Simulation summary

non-crystalline Ga-Zn oxide of metal composition Ga:Zn = 1:5, O vacancy holding two H (charge +2) by r2SCAN meta-GGA (remark: not checked against measurements; a learned potential made the glass; with the core hole its sign may differ; some sites include a lasting rearrangement of the glass) -> initial-state O 1s ΔBE scatter (1σ) among 7 sites, each averaged over O within 4 Å of the defect excluding hydroxyl O, relative to the same atoms without the defect 0.09 eV